DFT results

crystal; space group; case; functional; remark; surface energy [J/m²]
titanium germanide (Ti₆Ge₅); Ibam; (010)-oriented surface, outermost layer half a plane of Ge, subsurface Ti; r2SCAN meta-GGA; -; 1.6
calcium palladium silicide (CaPdSi); P2₁/c; (001)-oriented surface, outermost layer Si, subsurface Ca; r2SCAN meta-GGA; -; 1.3
intermetallic Ca₂YGa₈ (100) surface; Immm; outermost layer Ca₂YGa₈, subsurface Ca₂YGa₈; r2SCAN meta-GGA; -; 1.1
intermetallic CaMg₂Bi₂ (0001) surface; P-3m1; outermost layer half a plane of Ca, subsurface Bi; r2SCAN+rVV10; -; 0.8
K₃NpO₄(OH)₂·2H₂O (100) surface; P2₁/c; outermost layer H, subsurface O and K; r2SCAN meta-GGA; -; 0.3
HfS3; P21/m; (001) surface, ending in 2 S over Hf; r2SCAN+rVV10; -; 0.2
Li₂CdSiO₄ (120) surface; Pmn2₁; outermost layer Li, subsurface CdO, O and LiO₂; r2SCAN meta-GGA; -; 0.8
barium gallium nitride (Ba₆Ga₅N); R-3c; (0001)-oriented surface, outermost layer half a plane of N, subsurface Ga; r2SCAN meta-GGA; -; 0.7
ScCr6Ge6; Amm2; (100) surface, ending in half a plane of Ge over Ge; r2SCAN meta-GGA; -; 1.4
calcium bismuth oxide (CaBi₂O₆); P-31m; (0001)-oriented surface, outermost layer half a plane of Ca, subsurface 3 O; r2SCAN meta-GGA; -; 0.7
potassium gold fluoride (KAuF₆); R-3m; (01-12)-oriented surface, outermost layer F, subsurface 2 F; r2SCAN meta-GGA; -; 0.2
thulium iron oxide (TmFe₂O₄); R-3m; (10-17)-oriented surface, outermost layer O, subsurface half a plane of Fe and O; r2SCAN meta-GGA; -; 1.0
Mg2NiTa2O8; C2/c; (001) surface, ending in half a plane of O over O, half a plane of O and O; r2SCAN+U; -; 1.4
SrLaGaS4; P21/m; (010) surface, ending in S over SrLaGaS2; r2SCAN+rVV10; -; 0.5
erbium copper silicide (ErCu₂Si₂); I4/mmm; (101)-oriented surface, outermost layer half a plane of Er, subsurface Cu; r2SCAN meta-GGA; -; 1.7
heterosite FePO₄ (110) surface; -; outermost layer O, subsurface O, P, half a plane of O, Fe, half a plane of O, O, O and P; r2SCAN+U; -; 1.0
yttrium germanide (YGe); I4₁/amd; (001)-oriented surface, outermost layer Y, subsurface Ge; r2SCAN meta-GGA; -; 1.0
MnCo4Ge6; I-42m; (101) surface, ending in half a plane of Ge over Ge and Co; r2SCAN meta-GGA; -; 1.6
K6MgO4; P63mc; (10-10) surface, ending in K over 2 K; r2SCAN meta-GGA; The ionisation energy lies outside the usual range, so it may be wrong; 0.3
indium molybdenum oxide (InMoO₄); P-3m1; (01-12)-oriented surface, outermost layer 2 O, subsurface O; r2SCAN+U; -; 0.4
hafnium silicide (Hf₃Si₂); P4/mbm; (100)-oriented surface, outermost layer half a plane of Hf, subsurface Si; r2SCAN meta-GGA; -; 2.3
chalcopyrite MgSiAs₂ (110) surface; -; outermost layer As, subsurface MgSi; r2SCAN meta-GGA; -; 0.7
rhodium tin sulfide (RhSnS); P2₁/c; (100)-oriented surface, outermost layer S, subsurface Rh; r2SCAN meta-GGA; -; 1.0
ReB2-type WB₂ (10-11) surface; P6₃/mmc; outermost layer B, subsurface B and W; r2SCAN meta-GGA; -; 3.5
ZrAl3-type MnPd₃ (114) surface; -; outermost layer MnPd₃, subsurface MnPd₃; r2SCAN meta-GGA; -; 1.5
Li2EuGeS4; I-42m; (100) surface, ending in 2 S over Li2EuGe; r2SCAN meta-GGA; -; 0.5
CaP₄O₁₁ (001) surface; P2₁/c; outermost layer half a plane of O, subsurface half a plane of O and 2 O; r2SCAN meta-GGA; -; 0.7
mercury zinc telluride (HgZn₃Te₄); Pmn2₁; (010)-oriented surface, outermost layer Zn₂Te₂, subsurface Te; r2SCAN+rVV10; -; 0.4
Cu₂BeGeSe₄ (101) surface; I-42m; outermost layer half a plane of Be, subsurface Se; r2SCAN meta-GGA; -; 0.5
KGdS2; R-3m; (10-11) surface, ending in half a plane of K over S; r2SCAN+rVV10; -; 0.8
intermetallic CaGa (010) surface; Cmcm; outermost layer Ca, subsurface Ga; r2SCAN meta-GGA; -; 0.5
Ir2MnGa; Fm-3m; (111) surface, ending in half a plane of Ga over Ir; r2SCAN meta-GGA; -; 2.5